Simulation summary

[r²SCAN+rVV10] BiInS3 [Pnma]: density = 5.84 g cm⁻³, energy relative to competing phases = -6 meV atom⁻¹, cohesive energy (E_coh) = 3.51 eV/atom
[DFT (r2SCAN)] tetragonal CaMnPF [P4/nmm]: density = 3.68 g cm⁻³, energy relative to competing phases = -10 meV atom⁻¹, cohesive energy (E_coh) = 4.62 eV/atom
[DFT (r2SCAN)] monoclinic HfZrC [C2/m]: density = 9.27 g cm⁻³, energy relative to competing phases = 41 meV atom⁻¹, cohesive energy (E_coh) = 7.28 eV/atom, total DOS at the Fermi energy = 0.58 per eV per atom
[r²SCAN+rVV10] orthorhombic ZrSnTe4 [Cmc2_1]: density = 6.20 g cm⁻³, energy relative to competing phases = 7 meV atom⁻¹, cohesive energy (E_coh) = 3.85 eV/atom
[DFT (r2SCAN)] tetragonal GaAs [I4/mmm]: density = 6.00 g cm⁻³, energy relative to competing phases = 467 meV atom⁻¹, cohesive energy (E_coh) = 2.84 eV/atom, total DOS at the Fermi energy = 0.38 per eV per atom [measured: GaAs (F-43m): density = 5.3161 g/cm³ (298 K, given as specific gravity); GaAs (zincblende, F-43m): cohesive energy = 3.3 eV per atom]
[r²SCAN+rVV10] hexagonal YSF: density = 3.96 g cm⁻³, energy relative to competing phases = 69 meV atom⁻¹, cohesive energy (E_coh) = 6.10 eV/atom [measured: density = 3.97 g/cm³ (hexagonal β, X-ray density)]
[r²SCAN+U] orthorhombic IrVO5 [Pnma]: density = 5.72 g cm⁻³, energy relative to competing phases = 55 meV atom⁻¹, total DOS at the Fermi energy = 0.27 per eV per atom
[r²SCAN+rVV10] orthorhombic Bi2Te3 [Pnma]: density = 7.58 g cm⁻³, energy relative to competing phases = 48 meV atom⁻¹, cohesive energy (E_coh) = 2.74 eV/atom [measured: Bi2Te3 (R-3m): density = 7.8587 g/cm³ (slightly Bi-rich), cohesive energy = 2.34 eV per atom (heats of formation)]
[DFT (r2SCAN)] rhombohedral Ho6NpO12 [R-3]: density = 9.04 g cm⁻³, energy relative to competing phases = -64 meV atom⁻¹
[DFT (r2SCAN)] orthorhombic Mg2NbN3 [Cmc2_1]: density = 3.86 g cm⁻³, energy relative to competing phases = 44 meV atom⁻¹, cohesive energy (E_coh) = 5.23 eV/atom
[DFT (r2SCAN)] cubic Lu2O3 [Ia-3]: density = 9.51 g cm⁻³, energy relative to competing phases = -601 meV atom⁻¹, cohesive energy (E_coh) = 7.30 eV/atom [measured: density = 9.42 g/cm³ (bcc)]
[r²SCAN+U] trigonal MnAs2O6 [P-31m]: density = 5.29 g cm⁻³, energy relative to competing phases = -57 meV atom⁻¹
[DFT (r2SCAN)] BaB2S4 [Cc]: density = 3.15 g cm⁻³, energy relative to competing phases = -36 meV atom⁻¹, cohesive energy (E_coh) = 4.90 eV/atom
[DFT (r2SCAN)] cubic ScB12 [Fm-3m]: density = 2.86 g cm⁻³, energy relative to competing phases = -18 meV atom⁻¹, cohesive energy (E_coh) = 6.25 eV/atom, total DOS at the Fermi energy = 0.08 per eV per atom [measured: density = 2.836 g/cm³ (cubic, X-ray density)]
[DFT (PBEsol)] Zr2Zn [I4/mmm]: density = 6.97 g cm⁻³, energy relative to competing phases = 27 meV atom⁻¹, total DOS at the Fermi energy = 1.17 per eV per atom
[DFT (r2SCAN)] orthorhombic PbAl2O4 [Ama2]: density = 5.42 g cm⁻³, energy relative to competing phases = 6 meV atom⁻¹, cohesive energy (E_coh) = 5.77 eV/atom [measured: PbAl2O4 (P21): density = 5640 kg/m³]
[DFT (r2SCAN)] Pm2Mg3Hg3 [R3m]: density = 8.38 g cm⁻³, energy relative to competing phases = 1 meV atom⁻¹, total DOS at the Fermi energy = 0.36 per eV per atom
[r²SCAN+rVV10] tetragonal MgBe2N2 [I4/mcm]: density = 2.64 g cm⁻³, energy relative to competing phases = 282 meV atom⁻¹, cohesive energy (E_coh) = 4.81 eV/atom
[DFT (r2SCAN)] orthorhombic Ca3GeO [Pnma]: density = 3.32 g cm⁻³, energy relative to competing phases = -21 meV atom⁻¹, cohesive energy (E_coh) = 4.34 eV/atom
[DFT (r2SCAN)] triclinic BaMg3GeN4 [P-1]: density = 4.60 g cm⁻³, energy relative to competing phases = -51 meV atom⁻¹, cohesive energy (E_coh) = 4.23 eV/atom
[DFT (r2SCAN)] ScAl2 [I41/amd]: density = 3.04 g cm⁻³, energy relative to competing phases = 81 meV atom⁻¹, cohesive energy (E_coh) = 4.19 eV/atom, total DOS at the Fermi energy = 0.65 per eV per atom [measured: ScAl2 (Fd-3m): density = 3.017 g/cm³ (X-ray density)]
[DFT (r2SCAN)] monoclinic RuTaO4 [C2/m], spin-paired calculation: density = 8.58 g cm⁻³, cohesive energy (E_coh) = 6.39 eV/atom, total DOS at the Fermi energy = 0.535 per eV per atom
[r²SCAN+U] monoclinic Ni(BF4)F [C2/c]: density = 3.37 g cm⁻³, energy relative to competing phases = -7 meV atom⁻¹
[DFT (r2SCAN)] HfPtSi [Pnma]: density = 13.90 g cm⁻³, energy relative to competing phases = -97 meV atom⁻¹, cohesive energy (E_coh) = 6.73 eV/atom, total DOS at the Fermi energy = 0.07 per eV per atom
[rev-vdW-DF2] orthorhombic ZrSe5 [Cmcm]: density = 5.13 g cm⁻³, energy relative to competing phases = 20 meV atom⁻¹, total DOS at the Fermi energy = 0.01 per eV per atom
[DFT (r2SCAN)] Er2Hf2O7 [Fd-3m]: density = 9.53 g cm⁻³, energy relative to competing phases = 61 meV atom⁻¹
[DFT (r2SCAN)] Nb4GaGeC2 [P-6m2]: density = 7.75 g cm⁻³, energy relative to competing phases = 16 meV atom⁻¹, cohesive energy (E_coh) = 6.55 eV/atom, total DOS at the Fermi energy = 0.34 per eV per atom
[r²SCAN+rVV10] orthorhombic KTiNbO5 [Pnma]: density = 3.90 g cm⁻³, energy relative to competing phases = 20 meV atom⁻¹, cohesive energy (E_coh) = 6.37 eV/atom
[r²SCAN+rVV10] monoclinic AgBi3S5 [C2/m]: density = 6.76 g cm⁻³, energy relative to competing phases = -2 meV atom⁻¹, cohesive energy (E_coh) = 3.31 eV/atom [measured: density = 6.79 g/cm³ (pavonite, X-ray density from cell)]
[DFT (r2SCAN)] trigonal Co2Al [P-3m1]: density = 7.00 g cm⁻³, energy relative to competing phases = 36 meV atom⁻¹, cohesive energy (E_coh) = 4.67 eV/atom, total DOS at the Fermi energy = 0.43 per eV per atom
[r²SCAN+rVV10] ZnS [R3m]: density = 4.18 g cm⁻³, energy relative to competing phases = -570 meV atom⁻¹, cohesive energy (E_coh) = 3.35 eV/atom [measured: ZnS (phase not stated): density = 4.1 g/cm³ (Ag-activated, small amount), cohesive energy = 615.51 kJ/mol (standard enthalpy of atomisation at 298 K)]
[r²SCAN+rVV10] InSnTe2 [R-3m]: density = 6.62 g cm⁻³, energy relative to competing phases = 40 meV atom⁻¹, cohesive energy (E_coh) = 3.10 eV/atom, total DOS at the Fermi energy = 0.43 per eV per atom